SrLa2TeO7 (space group P21/c) by DFT (r2SCAN) => shear modulus 54.2 GPa, modulus of elasticity in tension 138 GPa, transverse contraction ratio 0.27, density ρ 6.34 g/cm3, K 100 GPa, universal elastic anisotropy index 0.25
CrTi3S8 (space group No. 166) by r2SCAN+rVV10 => shear modulus 17.2 GPa, modulus of elasticity in tension 44.9 GPa, transverse contraction ratio 0.31, density ρ 3.23 g/cm3, K 30.1 GPa, universal elastic anisotropy index 10
AgF2 (space group No. 64) by r2SCAN+rVV10 => shear modulus 23.3 GPa, modulus of elasticity in tension 62.3 GPa, transverse contraction ratio 0.34, density ρ 5.95 g/cm3, K 60.0 GPa, universal elastic anisotropy index 2.3 [experimental value: AgF2 (Pbca): density 5.942 g/cm³ (293 K)]
Na4CdP2 (space group No. 166) by r2SCAN+rVV10 => shear modulus 13.7 GPa, modulus of elasticity in tension 35.1 GPa, transverse contraction ratio 0.28, density ρ 2.44 g/cm3, K 26.5 GPa, universal elastic anisotropy index 1.9
Pd5GeSb (space group No. 123) by DFT (r2SCAN) => shear modulus 49.0 GPa, modulus of elasticity in tension 133 GPa, transverse contraction ratio 0.36, density ρ 10.6 g/cm3, K 161 GPa, universal elastic anisotropy index 0.27
La2NiGe3 (space group No. 191) by DFT (r2SCAN) => shear modulus 60.0 GPa, modulus of elasticity in tension 146 GPa, transverse contraction ratio 0.22, density ρ 6.90 g/cm3, K 85.8 GPa, universal elastic anisotropy index 0.10
CaAu2In (space group P63/mmc) by DFT (r2SCAN) => shear modulus 30.2 GPa, modulus of elasticity in tension 80.2 GPa, transverse contraction ratio 0.33, density ρ 10.3 g/cm3, K 76.4 GPa, universal elastic anisotropy index 0.09
YRh4Ge2 (space group No. 62) by DFT (r2SCAN) => shear modulus 64.7 GPa, modulus of elasticity in tension 174 GPa, transverse contraction ratio 0.34, density ρ 9.86 g/cm3, K 183 GPa, universal elastic anisotropy index 0.34
LaB2C2 (space group No. 140) by DFT (r2SCAN) => shear modulus 117 GPa, modulus of elasticity in tension 286 GPa, transverse contraction ratio 0.22, density ρ 5.27 g/cm3, K 156 GPa, universal elastic anisotropy index 0.76
Sc11Ru4 (space group Fm-3m) by DFT (r2SCAN) => shear modulus 23.6 GPa, modulus of elasticity in tension 65.4 GPa, transverse contraction ratio 0.39, density ρ 5.03 g/cm3, K 97.3 GPa, universal elastic anisotropy index 0.22
Sm2Mn3Cu9P7 (space group No. 174) by DFT (r2SCAN) => shear modulus 59.4 GPa, modulus of elasticity in tension 152 GPa, transverse contraction ratio 0.28, density ρ 6.91 g/cm3, K 118 GPa, universal elastic anisotropy index 0.06
C7H16NPSi (space group No. 11) by r2SCAN+rVV10 => shear modulus 5.0 GPa, modulus of elasticity in tension 12.4 GPa, transverse contraction ratio 0.24, density ρ 1.13 g/cm3, K 8.0 GPa, universal elastic anisotropy index 0.99